When the reaction tBuCOOH → O2CtBu* + H* (by O-H scission, with the H going to the surface's N; tBuCOOH = pivalic acid) on bare TiN(100) (1.16 nm² cell) is calculated with r²SCAN+rVV10, the H–N bond length of the newly formed bond in the product is 1.02 Å.
When the reaction Hacac → acac* + H* (by O-H scission, opening one of the surface's Si-N bonds; Hacac = acetylacetone (enol)) on amorphous Si3N4 with 4.3 NH2 and 4.3 NH per nm² (1.16 nm² cell) is calculated with r²SCAN+rVV10 (remark: its edge-sharing tetrahedra may be unusually reactive; one patch of a glass that a learned potential made; the slab has a lower form), the H–N bond length of the newly formed bond in the product is 1.01 Å and the O–Si bond length of the newly formed bond in the product is 1.71 Å.